Benchmark for Na2Ga2SnS6 (Fdd2)

Band gap. Calculations give 2.28 eV with r2SCAN+rVV10. Experiment gives 2.29 eV (α, orthorhombic).

Density. Calculations give 3.08 g/cm³ with r2SCAN+rVV10. Experiment gives 3.073 g/cm³ (α, orthorhombic, X-ray density) and 3.052 g/cm³ (α, orthorhombic, X-ray density).